Calculated properties

With DFT-LDA, we obtain for a neutral P vacancy in Cu3PS4 (P-43m) (32-atom cell) an electronic density of states near the Fermi level (within about 0.4 eV) of 0.529 states/eV per atom.

With GGA-PBEsol, we obtain for the point defect V<sub>Ni</sub><sup>0</sup> (next to 4 Fe, 4 Ni and 4 Pt) in Fe<sub>4</sub>Pt<sub>3</sub>Ni<sub>5</sub> (P4/mmm, tetragonal) (supercell size: 48 atoms) an electronic density of states near the Fermi level (within about 0.4 eV) of 1.125 states/eV per atom, an electron spin polarization in an energy window around E<sub>F</sub> of -29.50 %, a cell spin magnetic moment of 58.56 μB and a max. atomic spin moment m<sub>s</sub> of 2.782 μB.

With mBEEF, we obtain for the point defect Li<sub>i</sub><sup>0</sup> in ScWF<sub>6</sub> (Fm-3m, cubic) (supercell size: 32 atoms) an electronic density of states near the Fermi level (within about 0.4 eV) of 0.922 states/eV per atom.

Calculations on the point defect Mg<sub>Ge</sub> in A15 Cr<sub>3</sub>Ge (1 in every 8 substituted) with GGA-PBEsol yield an electronic density of states near the Fermi level (within about 0.4 eV) of 0.728 states/eV per atom.

Calculations on HfWTi<sub>3</sub>C<sub>5</sub> (R3m, rhombohedral) with AM05 yield an electronic density of states near the Fermi level (within about 0.4 eV) of 0.259 states/eV per atom.

Calculations on BaMgAuGe<sub>2</sub> (F222, orthorhombic) with r²SCAN yield an electronic density of states near the Fermi level (within about 0.4 eV) of 0.261 states/eV per atom.

Calculations on the point defect V<sub>Fe</sub><sup>0</sup> (site 2 of 2) in YFe<sub>6</sub>Ga<sub>6</sub> (Immm, orthorhombic) (supercell size: 26 atoms) with GGA-PBEsol yield an electronic density of states near the Fermi level (within about 0.4 eV) of 0.649 states/eV per atom, an electron spin polarization in an energy window around E<sub>F</sub> of -20.87 %, a cell spin magnetic moment of 18.65 μB and a max. atomic spin moment m<sub>s</sub> of 1.916 μB.

Calculations on the point defect In<sub>W</sub> (12-fold site) in W (wolfram) (Pm-3n, cubic) (1 in every 32 substituted) with GGA-PBEsol yield an electronic density of states near the Fermi level (within about 0.4 eV) of 0.527 states/eV per atom.

Calculations on Sc<sub>4</sub>AuSeS<sub>2</sub> (P2/m, monoclinic) with r2SCAN+SOC yield an electronic density of states near the Fermi level (within about 0.4 eV) of 0.534 states/eV per atom.

Calculations on Ag<sub>3</sub>Cu (P4/nmm, tetragonal) with r²SCAN yield an electronic density of states near the Fermi level (within about 0.4 eV) of 0.276 states/eV per atom.

Calculations on the point defect H<sub>i</sub><sup>0</sup> in FeZnSnO<sub>4</sub> (Imma, orthorhombic) (supercell size: 28 atoms) with GGA-PBEsol yield an electronic density of states near the Fermi level (within about 0.4 eV) of 0.259 states/eV per atom, an electron spin polarization in an energy window around E<sub>F</sub> of -84.23 %, a cell spin magnetic moment of 15.67 μB and a max. atomic spin moment m<sub>s</sub> of 3.434 μB.

With WC, we obtain for the point defect Hf<sub>Sc</sub> (next to 4 Au and 4 Cu) in Sc<sub>3</sub>Au<sub>2</sub>Cu (P-3m1, trigonal) (dopant: Hf, 16.7%) an electronic density of states near the Fermi level (within about 0.4 eV) of 0.889 states/eV per atom.